Simulation summary

CuSn4S8 [F-43m] by r2SCAN => N(EF) including spin-orbit coupling 0.23 per eV per atom
TlV3S5 [C2/m] by r2SCAN => N(EF) including spin-orbit coupling 0.16 per eV per atom
LaAu2Ge2 [P4/nmm] by r2SCAN => N(EF) including spin-orbit coupling 0.31 per eV per atom
CuMgSbSe3 [P2_1/m] by r2SCAN => N(EF) including spin-orbit coupling 0.19 per eV per atom
La4Zn3Sb8 [I-42m] by r²SCAN+rVV10 => N(EF) including spin-orbit coupling 0.21 per eV per atom
Sc2ZrPt [Cmcm] by r2SCAN => N(EF) including spin-orbit coupling 1.17 per eV per atom, cohesion energy calculated with SO coupling 5.36 eV per atom
Ti4MnIr [P4/mmm] by r2SCAN => N(EF) including spin-orbit coupling 0.97 per eV per atom, cohesion energy calculated with SO coupling 5.08 eV per atom
AgSn3Se6 [R3] by r²SCAN+rVV10 => N(EF) including spin-orbit coupling 0.54 per eV per atom
In15Bi4Sb [P4/mmm] by r²SCAN+rVV10 => N(EF) including spin-orbit coupling 0.47 per eV per atom
AmAt3 [R-3] by r²SCAN+rVV10 => N(EF) including spin-orbit coupling 1.18 per eV per atom
Tl3NiCl6 [P21/c] by r²SCAN+U+rVV10 => N(EF) including spin-orbit coupling 0.13 per eV per atom
Ta3WB4 [Amm2] by r2SCAN => N(EF) including spin-orbit coupling 0.28 per eV per atom, cohesion energy calculated with SO coupling 7.63 eV per atom